DFT results

r2SCAN predicts that an added hydrogen atom in amorphous Pd80Si20 (arithmetic mean over the sampled cells, lowest-energy position) (remark: a learned potential made the glass) has a distance from H to the nearest host atom of 1.76 Å and a coordination number of H of 4.7.
PBEsol gives a 4-atom Ni cluster on bare θ-TaN(0001), ending in Ta (lowest heaped or upright form) a shortest Ni-Ni bond length in the cluster of 2.31 Å, a d_min to surface Ta of 2.45 Å, a cluster charge by Bader (QTAIM) partitioning of -1.54 e, a sum of the Hirshfeld spin moments of the cluster atoms of 0.7 μ_B and an adhesion energy relative to the free cluster frozen in its supported geometry (positive = bound) of 11.94 eV.
LDA predicts that polar orthorhombic (Pca21) ZrO2 with Y on 12.5% of the cation sites and F on 6.25% of the anion sites (stress-free, one quasi-random Zr28Y4O60F4 cell) has a mean static dielectric constant at fixed strain of 23.4, a low-frequency dielectric constant along [100], the long axis, at constant strain of 20.4, a static relative permittivity ε_r along the b axis at constant strain of 24.6 and a static relative permittivity ε_r along the polar c-axis at constant strain of 25.1.
r²SCAN+rVV10 predicts that the band of the Si-H stretch of SiH bonded to three Si (one mode per cell) at the reacting site after the step SiH2Cl2(g) → SiHCl2* + H* (at two bonded surface atoms (bare Ge and bare Ge)) on otherwise H-covered Si(110) (1.3 nm² cell) (remark: the product may have lower forms) has an average length of the stretching bonds of 1.492 Å and a longitudinal interatomic force constant (Cartesian IFC) of the bond of 16.1 eV/Å².
r²SCAN-D4//ωB97X-D3(BJ) gives the reactant complex of the gas-phase abstraction MoO2I2 + SiCl3 → MoO2I + SiCl3I (doublet) (remark: not checked against measurements) a ΔH(298 K) relative to separated reactants of -15.5 kJ/mol.
LAK on r²SCAN geometries gives Bi-doped Ge (Fd-3m, 2.0×10²⁰ cm⁻³, 0.463 at.% substitutional Bi) (neutral dopants in a periodic supercell, undoped r2SCAN lattice parameters, without SOC, CBM taken at L) (remark: the same calculation in HSE06 missed its lab check) a calculated band-gap change ΔE_g for jellium electron doping of the pure host to the same carrier concentration of -0.003 eV.
LAK with a full core hole on r²SCAN geometries gives an O atom (neighbours Ga at 1.84 Å (which has 4 O), Ga at 1.95 Å (5 O), Ga at 1.99 Å (6 O)) in amorphous form of Ga2O3 (defect-free, melt-quenched sample 1, broadened by 1 eV, energy scale aligned to the experimental peak of ZnO) (remark: not checked against measurements; a learned potential made the glass) an absolute height of the 1st of 2 peaks in the oxygen K-edge absorption spectrum of 1.07 Mb and an O K-edge XANES peak height (absolute cross section, 2nd of 2 peaks) of 0.99 Mb.
r²SCAN+rVV10 gives the reaction [C3H8N]* + HfCp(NMe2)3 → NMe2* + [C3H8N]Hf(C5H5)(NMe2)2* (HfCp(NMe2)3 = (cyclopentadienyl)tris(dimethylamido)hafnium) at a full inhibitor layer of trimethylamine (bound by NMe3 → C3H8N* + ½ H2; 3.2 per nm²) on bare Ru(0001) (1.57 nm² cell) (remark: an unconfirmed saddle) a min of the two reacting Hf-N distances at the TS of 2.35 Å, a transition-state Hf-N distance of the reacting pairs, longer of the two of 2.64 Å and a r‡(N–Ru) for the reacting atoms of 2.63 Å.